Hg₂AgRbBr₆ [C2/c, No. 15] | r²SCAN+rVV10 | field gradient Vzz (Rb): -3.38 ×10²¹ V/m² | field gradient's asymmetry (Rb): 0.13 | quadrupole coupling size (Rb): 10.9 MHz | highest NQR line (Rb): 5.48 MHz | field gradient Vzz (Ag): -8.77 ×10²¹ V/m² | field gradient's asymmetry (Ag): 0.10
La6TeSe3S2 [C2/m] | r²SCAN+rVV10 | unscreened plasma energy of free electrons: 3.82 eV | least unscreened plasma energy over polarisations: 3.38 eV | lowest plasmon: 11.31 eV | plasmonic quality −ε1/ε2 at 633 nm: 0.61 | sunlight absorbed by an opaque piece: 44 % | daylight through a 10 nm film: 73 %
VSnKCl₆ [P312, No. 149] | r²SCAN+U+rVV10 shifted to the HSE06 gap | calculated onset above band gap: 0.03 eV | onset of direct absorption at 10 per μm: 1.85 eV | efficiency of an ideal solar cell 0.5 μm thick by direct absorption: 22.1 %
BaUO₆PF [P2₁/c, No. 14] | r²SCAN | shear modulus: 30.0 GPa | Young's modulus: 76.9 GPa | Poisson ratio: 0.28 | density: 5.72 g/cm³ | hydrostatic bulk modulus: 55.6 GPa | universal anisotropy index: 0.71
InKRb₂Br₄ [P2/m, No. 10] | r²SCAN+rVV10 | formation energy: -1.65 eV/atom
Cu₂Pd₅Mn [I4/mmm, No. 139] | r²SCAN | mean Bader charge (Mn): 0.93 e | mean Bader charge (Pd): -0.27 e | mean Bader charge (Cu): 0.21 e
GaIrZr₄ [P4/mcc, No. 124] | r²SCAN | plasma frequency: 2.34 eV | rms Fermi velocity: 2.01 ×10⁵ m/s | resistivity times mean free path: 20.7 ×10⁻¹⁶ Ω m² | lowest plasma frequency: 2.29 eV | highest plasma frequency: 2.46 eV | resistivity times mean free path along best axis: 19.7 ×10⁻¹⁶ Ω m²
In₂Co₂₁B₆ [Fm3̄m, No. 225] | r²SCAN | elastic constant (C11): 271 GPa | elastic constant (C12): 168 GPa | elastic constant (C44): 88.9 GPa
TaNbB4 [Immm] | r²SCAN | states at the Fermi level: 0.32 per eV per atom
hexagonal Ge₂Sb₂Te₅ [P3̄m1, No. 164] | r²SCAN+rVV10 | electrons per atom (filled shells, Ge 4s): 1.8 | band centre from the Fermi level (filled shells, Ge 4s): -7.90 eV | electrons per atom (filled shells, Ge 4p): 2.3 | electrons per atom (filled shells, Sb 5s): 1.9 | band centre from the Fermi level (filled shells, Sb 5s): -9.60 eV | electrons per atom (filled shells, Sb 5p): 2.8
Al₆NbTi [P4/mmm, No. 123] | r²SCAN | interband ε2 (0.5 eV): 34 | interband ε2 (0.75 eV): 24 | interband ε2 (1 eV): 16 | interband ε2 (1.25 eV): 14 | interband ε2 (1.5 eV): 22 | interband ε2 (2 eV): 23
CoPtSe4 [C2/m] | r²SCAN+rVV10 | electrons per atom (filled shells, Co 3d): 7.7 | band centre from the Fermi level (filled shells, Co 3d): -1.60 eV | electrons per atom (filled shells, Pt 5d): 8.4 | band centre from the Fermi level (filled shells, Pt 5d): -4.02 eV | electrons per atom (filled shells, Se 4p): 4.3 | band centre from the Fermi level (filled shells, Se 4p): -3.48 eV
NiMg₂CaBa [P4/mmm, No. 123] | r²SCAN | nearest neighbours (Mg–Ni): 2.62 Å | nearest neighbours (Ca–Ni): 2.63 Å | nearest neighbours (Ba–Ca): 3.70 Å
Ti₃V₂WP₆O₂₄ [R3, No. 146] | r²SCAN+U | electrons per atom (filled shells, P 3p): 1.0 | band centre from the valence band top (filled shells, P 3p): -7.69 eV | electrons per atom (filled shells, O 2p): 5.0 | band centre from the valence band top (filled shells, O 2p): -5.45 eV
AlAg₂Ca₅ [I4/mcm, No. 140] | r²SCAN | electrons per atom (filled shells, Ag 4d): 9.9 | band centre from the Fermi level (filled shells, Ag 4d): -5.18 eV | electrons per atom (filled shells, Al 3p): 3.6 | band centre from the Fermi level (filled shells, Al 3p): -1.14 eV
Mo₂Ta [I4/mmm, No. 139] | r²SCAN | width of hyperbolic range: 0.00 eV | mean interband ε2 from 800 to 2500 nm: 37
hematophanite (Fe₃Pb₄O₈Cl) | r²SCAN+U shifted to the HSE06 gap | onset of direct absorption at 1 per μm: 3.20 eV | calculated onset above band gap: 0.29 eV | onset of direct absorption at 10 per μm: 3.57 eV | direct absorption at 589 nm: 0.00 per μm | efficiency of an ideal solar cell 0.5 μm thick by direct absorption: 2.8 %
Cs₃ErP₂O₈ [P3̄m1, No. 164] | r²SCAN | electron effective mass: 0.53 m_e
Ga₄Co₅Fe [P4/mmm, No. 123] | r²SCAN | interband ε2 (0.5 eV): 29 | interband ε2 (0.75 eV): 24 | interband ε2 (1 eV): 19 | interband ε2 (1.25 eV): 23 | interband ε2 (1.5 eV): 22 | interband ε2 (2 eV): 21
GaRu₄Nb₃ [R3̄m, No. 166] | r²SCAN | volume: 15.2 Å³/atom
Fe₄NiZnO₈ [R3m, No. 160] | HSE06 | calculated least direct gap: 2.60 eV [lab value: Ni0.5Zn0.5Fe2O4 (alloy, Fd-3m): optical gap = 1.97 eV (ceramic, direct, sintered at 1000 C)]
phenakite-type Li₂SeO₄ | r²SCAN | gap slope with pressure: 44.9 meV/GPa | calculated gap slope with log volume: -2.30 eV | calculated least direct gap slope with log volume: -2.41 eV | hydrostatic bulk modulus: 51.2 GPa
Na₂VO₆P [P2₁/c, No. 14] | HSE06 | calculated least direct gap: 5.04 eV | calculated band gap with spin-orbit coupling: 5.04 eV
Au₈Ag₄Ba [I4/mmm, No. 139] | r²SCAN | interband ε2 (0.5 eV): 89 | interband ε2 (0.75 eV): 74 | interband ε2 (1 eV): 47 | interband ε2 (1.25 eV): 28 | interband ε2 (1.5 eV): 20 | interband ε2 (2 eV): 11